First-principles data

Crystal  Symmetry  Functional  Result
TlCuZrSe2S  Cmcm, No. 63  r²SCAN  bandgap (r2SCAN, SOC not included) 0.67 eV
Ca5YIn6  Immm  r²SCAN  K_0 42 GPa
Mn3Ge2  R-3m, No. 166  r²SCAN  E_form -0.12 eV per atom
La3YV4O16  C222  r²SCAN with spin–orbit coupling  spin-orbit-induced spin splitting in the valence band 0.00 meV; spin splitting of the conduction band 0.00 meV